Computed values

Within r2SCAN+rVV10, TaNbW2Co6Ni6 in Imm2 (remark: doubtful: it includes the strain energy of another functional's geometry) is found to have an enthalpy of mixing ΔH_mix from the Amm2 end members TaWCo3Ni3 and NbWCo3Ni3 of -0.021 meV atom⁻¹.